Computed values

Calculations on an O vacancy with added 2 H near the interface of amorphous HfO2 on monolayer WS2 (1.1 Å into the amorphous HfO2 from interface 1) with TASK (remark: one site in one model; the passivant doesn't stay bonded at the defect; the defect moves or rebonds away from this site; the same calculation in HSE06 missed its lab check) yield a transition level above valence band of monolayer WS2 (+4/+2) of 1.71 eV.